{"formula": "fluorinated monoclinic ZrO2(-111), with 18.0 F per nm²", "case": "reaction Zr(hfac)3* + F* → Zr vacancy + ZrF(hfac)3(g) at a top Zr atom (originally bonded to 6 F; already out on the surface, 6.4 Å from its lattice site), in a rebuilt form of the surface, 1.33 nm² cell", "xc": "RPBE//r2SCAN+rVV10", "remark": "not checked against measurements; crowded by its periodic images; the surface has many rebuilt forms, and lower ones may exist; the surface is metastable, as it has a lower form", "desorption energy of the volatile etch product [eV]": -0.78}
{"formula": "α-AlF3(01-12) at its sixfold site", "case": "reaction Al(CO)* + 3 F* → Al vacancy + AlF3(CO)(g) at a top Al atom (originally bonded to 6 F), 1.92 nm² cell", "xc": "r2SCAN+rVV10", "remark": "not checked against measurements; a state may be metastable", "desorption energy of the volatile etch product [eV]": 5.43}
{"formula": "SnF4(001)", "case": "reaction Sn(acnac)3* + F* → Sn vacancy + SnF(acnac)3(g) (acnac = 4-iminopent-2-en-2-olate) at a top Sn atom (originally bonded to 6 F), 1.65 nm² cell", "xc": "ωB97M-V//r2SCAN+rVV10", "remark": "not checked against measurements; a state may be metastable", "desorption energy of the volatile etch product [eV]": 5.17}
{"formula": "fluorinated alpha-Al₂O₃(0001), 10.2 F/nm²", "case": "reaction Al(OiPr)* + 2 F* → Al vacancy + AlF2(OiPr)(g) at a top Al atom (originally bonded to 3 F and 3 O), in a rebuilt form of the surface, 1.37 nm² cell", "xc": "HSE06-D3(BJ)//r2SCAN+rVV10", "remark": "not checked against measurements; the surface has many rebuilt forms, and lower ones may exist", "desorption energy of the volatile etch product [eV]": 5.78}
{"formula": "LaCl₃ surface with (101̄0) orientation", "case": "reaction La(NMe2)* + 2 Cl* → La vacancy + LaCl2(NMe2)(g) at a top La atom (originally bonded to 8 Cl), 1.96 nm² cell", "xc": "HSE06-D3(BJ)//r2SCAN+rVV10", "remark": "not checked against measurements", "desorption energy of the volatile etch product [eV]": 4.84}
{"formula": "β-ZrF₄(100) with one additional formula unit of ZrF₄", "case": "reaction ZrBr* + 3 F* → ZrF3Br(g) at the added Zr atom (originally bonded to 6 F), 1.54 nm² cell", "xc": "r2SCAN+rVV10", "remark": "not checked against measurements", "desorption energy of the volatile etch product [eV]": 1.94}
{"formula": "fivefold-coordinated site on GaF₃(011̄2)", "case": "reaction Ga(CO)* + 3 F* → Ga vacancy + GaF3(CO)(g) at a top Ga atom (originally bonded to 5 F), 2.01 nm² cell", "xc": "r2SCAN+rVV10", "remark": "not checked against measurements", "desorption energy of the volatile etch product [eV]": 5.14}